Formula, Symmetry, Theory, B_0 [GPa]
Al4 As3 P1, Pmm2, PET-OMat-S (machine-learned potential), 71